First-principles data

According to DFT-r2SCAN, B2 ruthenium aluminide (Pm-3m) has a density of states within about 0.2 eV of the Fermi level of 0.761 states/eV per atom, a mean Fermi velocity of 5.813 10⁵ m/s, a Drude plasma energy (mean over directions) of 8.042 eV and a resistivity times mean free path, ρλ (mean over directions) of 5.532 10⁻¹⁶ Ω m². At the HISS level, Ta$_3$RuVN$_5$ (P3m1) (remark: doubtful: this method may have relaxed the cell to another structure than the given one) shows a density of states within about 0.2 eV of the Fermi level of 0.325 states/eV per atom. According to r²SCAN+D3(BJ)-ATM, A15 trivanadium silicide (Pm-3n) (-3% uniaxial strain along [110], other dimensions held) has a density of states within about 0.2 eV of the Fermi level of 1.302 states/eV per atom, an energy relative to the unstrained cell of 8.976 meV/atom and a uniaxial stress, positive in tension of -8.579 GPa. At the PBEsol+SOC level, Er$_2$BiN$_2$ (I4/mmm) shows a density of states within about 0.2 eV of the Fermi level of 2.651 states/eV per atom, a largest spin moment on one atom of 2.560 μB and a largest orbital moment on one atom, in size of 3.180 μB. According to DFT-r2SCAN, ZrVSi (P4/nmm) has a density of states within about 0.2 eV of the Fermi level of 0.457 states/eV per atom. According to r²SCAN+D3(BJ)+SOC, ordered W$_{0.5}$Mo$_{0.5}$Ru$_3$ (P-6m2) has a density of states within about 0.2 eV of the Fermi level of 0.984 states/eV per atom. At the rVV10 level, HfZrS3Te (Cm) shows a density of states within about 0.2 eV of the Fermi level of 0.107 states/eV per atom, a shear modulus (Hill average) of 20.28 GPa, a Young's modulus (Hill average) of 50.27 GPa and a Poisson's ratio (Hill average) of 0.239. According to r²SCAN+D3(BJ), NaRhF6 (R-3, #148) (-2.4% biaxial strain in the (0001) plane) has a density of states within about 0.2 eV of the Fermi level of 0.670 states/eV per atom, a spin polarisation near the Fermi level of -100 %, a largest spin moment on one atom of 1.095 μB, an energy relative to the unstrained cell of 1.235 meV/atom and a mean in-plane stress, positive in tension of -0.743 GPa.